Calculated properties

compound; case; functional; remark; d_min(Ta–F) [Å]; longest Ta–F bond [Å]; adsorbate–substrate bond distance d(Ta–Co) [Å]; adsorbate–substrate bond distance d(Ta–Si) [Å]; height above the topmost non-hydrogen atom of the adsorbate-free surface [Å]
clean CoSi2(111) with the surface stacking sequence Si/Co/Si; Ta atom (bonded to 5 F, and to Co and Si of the surface) of intact adsorbed TaF5, at a coverage of 0.91/nm²; r²SCAN+rVV10; partly dissociated, with a bond stretched by over 18%; 1.85; 2.31; 2.48; 3.11; 2.1